{"formula": "wurtzite Al0.75Sc0.25N containing 2.08 at.% lanthanum relative to total cations", "case": "zero stress, one Al35Sc12LaN48 SQS supercell, coherent switching path through the planar layered-hexagonal structure", "xc": "r2SCAN+rVV10", "remark": "not checked against measurements", "ferroelectric switching barrier [meV per formula unit]": 143.4, "energy of the polarization-reversed state with respect to the starting state, for a fixed dopant arrangement [meV per formula unit]": 12.8, "half the switched polarization along c [μC cm⁻²]": 116.7}